First-principles data

At the DFT (r2SCAN) level, the (111) surface of Al₂Ti₃Zn₂ in Cmmm, orthorhombic shows a work function Φ of 4.21 eV.
At the DFT (r2SCAN) level, the (110) surface of Au₂Y₅ in C2/c, monoclinic shows a work function Φ of 3.01 eV.
According to DFT (r2SCAN), the (2-1-12) surface of beta-Nb2C in P-31m has a work function Φ of 2.98 eV.
According to r2SCAN+rVV10, the (100) surface of CaIn₄Pd in Cmcm, orthorhombic has a work function Φ of 4.13 eV.
At the DFT (r2SCAN) level, the (101) surface of CuAl2-type iron digermanide shows a work function Φ of 4.53 eV.
According to DFT (r2SCAN), the (010) surface of Ga₂GeNa₂ in Cmcm, orthorhombic has a work function Φ of 2.75 eV.
At the DFT (PBEsol) level, the (100) surface of SrNiIn4 in Cmcm (no spin) shows a work function Φ of 3.83 eV.
According to r2SCAN+rVV10, the (01-15) surface of MgZr2 in R-3m has a work function Φ of 3.71 eV.
At the r2SCAN+rVV10 level, the (100) surface of TbScTe in P4/nmm shows a work function Φ of 3.27 eV.
According to DFT (r2SCAN), the (310) surface of AgMg₄Zn in I422, tetragonal has a work function Φ of 3.87 eV.
According to r2SCAN+rVV10, the (111) surface of La4BiTe7 in P-4m2 has a work function Φ of 3.91 eV.
At the DFT (r2SCAN) level, the (110) surface of Be₄IrV in F4̄3m, cubic shows a work function Φ of 4.80 eV.
At the DFT (r2SCAN) level, the (201) surface of Zr4N5 in C2/m shows a work function Φ of 3.17 eV.
According to DFT (r2SCAN), the (110) surface of BFeMn in C2/m, monoclinic has a work function Φ of 4.81 eV.
At the DFT (r2SCAN) level, the (118) surface of Hf₃Ru₄Ta in P4/mmm, tetragonal shows a work function Φ of 3.67 eV.
According to DFT (r2SCAN), the (110) surface of Gd₂IrRh in Fm3̄m, cubic has a work function Φ of 3.52 eV.